Computed values

Compound, Space group, Method, Result, experiment
NaI, Fm-3m, HSE06 hybrid DFT, ν_TO(Γ) 106 cm-1, zone-centre TO phonon = 117 cm⁻¹ (infrared reflectivity oscillator fit)
Heusler Ru₂TiSn, Fm3̄m, r2SCANh, theoretical bandgap energy 0.63 eV, -